Computed values

compound & symmetry & case & theory & remark & surface energy [J/m2] \\
\hline
LaYInGa & P4mm & (110) surface, 7.8 Å film & PBEsol & - & 1.04 \\
ScTiNi & Pnma & (001)-oriented surface, 3.7 Å slab & HISS & doubtful: it includes the strain energy of another functional's geometry & 1.79 \\
Ti$_{4}$SnN$_{2}$O & P$\bar{6}$m2 & (11$\bar{2}$0)-oriented surface, 4.6 Å slab & HSE06 & doubtful: it includes the strain energy of another functional's geometry & 1.82 \\
MgCd2O3 & Cc & (010) surface, 5.2 Å film & LDA & doubtful: it includes the strain energy of another functional's geometry & 1.20 \\